First-principles data

## amorphous In-Zn oxide (In:Zn = 1:1), In atom (bonded to 6 O; 3.74 Å from the defect) at an O vacancy (charge 0; the missing O was bonded to 1 In and 3 Zn; nearest metals Zn at 1.5 Å, Zn at 1.7 Å, Zn at 1.7 Å, Zn at 2.7 Å and In at 3.0 Å)
HSE06 on r2SCAN geometries results
remark: such values missed their lab check, which had only other elements; a learned potential made the glass; it may ionize in a larger cell; includes a lasting rearrangement of the glass
¹¹⁵In quadrupolar coupling constant C_Q: -147 MHz

## single gas-phase pair of neutral He and Kr atoms, lowest-lying state found, central collision (b = 0), energy in the centre-of-mass frame
scalar-relativistic ωB97M-V results
remark: the same calculation in r2SCAN missed its lab check on noble gases' repulsion below 80 eV
distance of closest approach at 1 eV: 1.990 Å
distance of closest approach at 3 eV: 1.676 Å
distance of closest approach at 10 eV: 1.306 Å
distance of closest approach at 30 eV: 0.946 Å
distance of closest approach at 100 eV: 0.631 Å
distance of closest approach at 300 eV: 0.4201 Å

## pristine Si(100) in the p(2×2) buckled-dimer reconstruction after an uptake of 1.7 Cl atoms nm⁻², recoil ejection of Cl from the surface, one trajectory with 5.063 eV imparted along the outward normal to the topmost atom, Cl, held to the surface by 1 Cl-Si bond, 1.18 nm² surface cell at 0 K
r2SCAN molecular dynamics results
Cl rise (t = 10.15 fs): 0.51 Å
Cl rise (t = 22.47 fs): 1.04 Å
Cl rise (t = 37.7 fs): 1.57 Å
Cl rise (t = 57.33 fs): 2.09 Å
Cl rise (t = 80.94 fs): 2.58 Å

## additional F atom in a-WN, in one cell, at the highest saddle of the easiest endless path, with nearby atoms W 1.94, N 2.13, W 2.35 Å away
DFT (r2SCAN) results
remark: a learned potential made the glass
net Bader charge of the fluorine atom: -0.74 e
rough estimate of the partial volume of fluorine: 11.7 Å3
maximum host-atom displacement (N atom): 1.46 Å

## HfO2(-111) (monoclinic, hydroxylated, 2.3 terminal OH + 2.3 bridging OH + 2.3 H2O per nm²), C atom (in C2H3O2; bonded to 3 H and C) of reacted acetic acid (split into C2H3O2 (on Hf) and H (on O)), θ = 0.76 nm⁻²
r2SCAN ΔSCF on r2SCAN+rVV10 geometries results
remark: its lab check passed, but had no case like this; other products may be lower
C 1s core-electron binding energy (CEBE) from the adsorbate-free substrate's vacuum level on a scale anchored to one measured line: 290.26 eV

## bare Mo(110) versus amorphous Si3N4 with 4.3 NH2 and 4.3 NH per nm², initial uptake of tetrakis(dimethylamido)molybdenum with no inhibitor, gas-phase precursor at a pressure of 10 Pa
transition-state theory on rev-vdW-DF2//r2SCAN+rVV10 (no better than guessing on published processes) results
remark: this method missed its lab check on sticking probabilities; first steps on ideal surfaces, not a film's selectivity; one patch of a glass that a learned potential made; the reference surface relaxed to a lower form; the slab has a lower form; this approach missed its lab check on selectivity; uptake on Mo(110) may be too high
base-10 logarithm of the uptake rate on Mo(110) relative to Si3N4 at 150 °C: 7.3
base-10 logarithm of the uptake rate on Mo(110) relative to Si3N4 at 250 °C: 7.2
base-10 logarithm of the uptake rate on Mo(110) relative to Si3N4 at 350 °C: 7.1

## reaction NH* + O* → OH* + N* on Ru/Si-terminated CsCl-type RuSi(110)
RPBE//rev-vdW-DF2 results
E_act vs. separately adsorbed reactants: 1.11 eV

## gas-phase reaction Mo(OMe)4 → MoH(OMe)3 + HCHO
transition-state theory on ωB97M-V//PBE0-D3(BJ) results
remark: not checked against measurements; the saddle lies below the separated products; a ground state's spin is unsure; the products need a change of spin
log10(k∞/s⁻¹) at 200 °C: 1.7
log10(k∞/s⁻¹) at 300 °C: 3.7
log10(k∞/s⁻¹) at 400 °C: 5.2

## interstitial O in a stack of monoclinic HfO2(010) between W(110) electrodes, 1.6 Å from the electrode's outer plane at interface 2, 9.4×10¹³ per cm²
LAK results
remark: one site in one model
number of electrons donated to the metal gate by the defect, Bader partitioning: -0.99
Bader effective charge of the O atom (negative = electrons gained): -1.35 e

## brookite TiO2 with 1 Al for Ti and 1 V for Ti in 8 formula units, lowest-energy configuration found, zero stress
HSE06 on r2SCAN+rVV10 geometries results
remark: the same calculation in r2SCAN+rVV10 missed its lab check; these methods wrongly put other TiO2 phases below rutile; the brookite cell's phonons weren't tested
total energy referenced to the rutile polymorph: -19.4 meV per formula unit

## amorphous InGaZnO4 quenched at 270 K/ps, O atom (bonded to 1 In, 1 Ga and 2 Zn; 3.98 Å from the defect) at interstitial H (charge +1; as a hydroxyl; nearest metals Zn at 2.4 Å, Zn at 2.6 Å, In at 2.7 Å, Ga at 3.0 Å and In at 3.0 Å)
HSE06 on r2SCAN geometries results
remark: such values missed their lab check; a learned potential made the glass; includes a lasting rearrangement of the glass
¹⁷O C_Q: 3.94 MHz

## hydroxylated WZ ZnO(10-10) (per nm²: 3.0 terminal OH, 3.0 μ-OH, 3.0 H2O), band of the wag of OH2 bonded to Zn (mixed with the rock of OH2 bonded to Zn; 4 modes per cell), simulation cell of 1.3 nm²
r2SCAN+rVV10 results
remark: such values missed their lab check in r2SCAN+rVV10
harmonic vibrational frequency of the band's lowest mode: 1055 cm⁻¹
highest harmonic normal-mode frequency within the band: 1065 cm⁻¹